Computed values

With PBEsol, we obtain for Zr2SiN3 in P-3m1 a formation enthalpy of -1.22 eV atom⁻¹.
Calculations on InAu4Ag in P-6m2 with MACE-MPA-0 (machine-learned potential) yield a formation enthalpy of -0.06 eV atom⁻¹.
Calculations on Ni4Mo in I4/m with PBEsol yield a formation enthalpy of -0.11 eV atom⁻¹.
Calculations on ReWS2Se2 in P-6m2 with PET-OMat-S (machine-learned potential) (remark: doubtful: it includes the strain energy of another functional's geometry) yield a formation enthalpy of -0.40 eV atom⁻¹.